First-principles data

Within DFT-PBEsol, NaScZr2O6 (Pmm2) is found to have a hole effective mass m_h* harmonically averaged over directions of 1.880 m0.

Cr2GeO4F2 (#62) (at the lattice parameters of V2GeO4F2) was studied in vdW-DF-C09, where its total magnetic moment per atom equals 0.67 μB/atom.

Within DFT-PBEsol, rock-salt cerium monocarbide is found to have a V/N of 16.8 Å³/atom.

In experiments on unstrained Al2O3 (phase not stated), the electronic permittivity is 3.1 (from n squared). In experiments on unstrained Al2O3 (sapphire, R-3c), the refractive index is 1.761 (single crystal, at 775 nm) and the size of the birefringence is 0.008 (single crystal, at 1053 nm). Within DFT-PBEsol, alumina (#148) (-1% strain applied along the [0001] axis) is found to have a minimum optical phonon frequency ω_min at the Γ point (imaginary modes negative) of 279.9 1/cm, a mean high-frequency relative permittivity of 3.166, a n_∞ (orientational average) of 1.779 and an optical anisotropy Δn (n_e − n_o) of -0.045.